Formula; Symmetry; System; Functional; Remark; Result
tetragonal ordered In0.5Al0.5P; P-4m2, #115; titanium interstitial (Ti(i)); DD-RSH-CAM; "a lower state may be missing; less sure for a partly filled d or f shell; this method missed its lab check"; "(3+/2+) CTL above the VBM 0.64 eV; (3+/2+) CTL below the CBM 1.74 eV; (2+/1+) CTL above the VBM 1.04 eV; (2+/1+) CTL below the CBM 1.34 eV"
amorphous InZnO_x (In/Zn = 1/3); -; "Zn atom (bonded to 4 O; to 5 O without the defect; 3.69 Å from the defect) at an O vacancy (charge 0; the missing O was bonded to 1 In and 3 Zn; nearest metals Zn at 1.5 Å, Zn at 1.5 Å, In at 2.1 Å, Zn at 2.5 Å and Zn at 3.0 Å)"; HSE06 on r2SCAN geometries; "such values missed their lab check; a learned potential made the glass; it may ionize in a larger cell"; ⁶⁷Zn quadrupolar coupling constant C_Q 28.4 MHz
amorphous SiO2 with 4.1 OH per nm²; -; those unreacted O-H bonds that were held in place (5 per cell) around the step O-H* + SiMe3(OEt) → O-SiMe3* + EtOH, 1.5 nm² cell; finite-field PBEsol; "not checked against measurements; one small patch, and a learned potential made the glass; each bond is taken as a local mode"; ΣI_IR of their stretches (before the step, E ∥ surface normal) 92 km/mol
clean Rh(111); -; "band of the in-plane vibration of H bonded to three Rh (the lower in wavenumber of 2 such; one mode per cell) at the reacting site before the step NMe2* + H* → HNMe2 (earlier: HNMe2 dissociates at a bond to H), 1.0 nm² surface cell"; PBEsol; such values missed their lab check in r2SCAN+rVV10; harmonic vibrational frequency 764 cm⁻¹